First-principles data

rev-vdW-DF2 predicts that atomic I adsorbed on Sc/Si-terminated ScSi(010) (axes c < a < b) (remark: the program warned about an electronic state) has a shortest I-Sc distance (adsorbate I, surface Sc) of 3.01 angstrom.